First-principles data

1. Zr4Pt2Pd2Al3Ga in No. 44: r²SCAN density of states N(E) averaged over approximately EF ± 0.4 eV 0.599 states/eV per atom, mixing enthalpy with respect to P-6m2 Zr2PtPdGa2 and P-6m2 Zr2PtPdAl2 1.772 meV per atom
2. TiCoSi (titanium cobalt silicide) in No. 189, Bi_Co, 1 out of 9: mBEEF density of states N(E) averaged over approximately EF ± 0.4 eV 0.630 states/eV per atom
3. Cu2Ti3CrS8 (copper titanium chromium sulfide) in No. 166, N_S (next to 1 Cu and 3 Ti), 1 out of 16: HSE (remark: not the ground state) density of states N(E) averaged over approximately EF ± 0.4 eV 0.119 states/eV per atom, largest atomic spin magnetic moment 2.911 μB
4. UReB3 (uranium rhenium boride) in No. 194: TM density of states N(E) averaged over approximately EF ± 0.4 eV 0.755 states/eV per atom
5. TiMoSi (titanium molybdenum silicide) in No. 62: LDA density of states N(E) averaged over approximately EF ± 0.4 eV 0.535 states/eV per atom
6. Sc2Nb3Ge3 (scandium niobium germanide) in No. 38, As_Ge (site 2 of 4), 1 out of 12: rev-vdW-DF2 density of states N(E) averaged over approximately EF ± 0.4 eV 0.549 states/eV per atom
7. Sr5Pd2Sn in Fmmm: GGA-PBEsol density of states N(E) averaged over approximately EF ± 0.4 eV 0.565 states/eV per atom
8. intermetallic CuSn2 in No. 62: HSE density of states N(E) averaged over approximately EF ± 0.4 eV 0.340 states/eV per atom
9. Pb2HfNbO6 (lead hafnium niobium oxide) in No. 107: r²SCAN density of states N(E) averaged over approximately EF ± 0.4 eV 0.397 states/eV per atom
10. tetragonal Nb4N3: AM05 density of states N(E) averaged over approximately EF ± 0.4 eV 0.395 states/eV per atom
11. Y3AuAl3Si2 (yttrium gold aluminum silicide) in No. 157, V_Au^0, 54-atom simulation cell: r²SCAN density of states N(E) averaged over approximately EF ± 0.4 eV 0.395 states/eV per atom
12. MAX-phase V2GaC, Sb_Ga, 1 out of 8: LDA density of states N(E) averaged over approximately EF ± 0.4 eV 0.628 states/eV per atom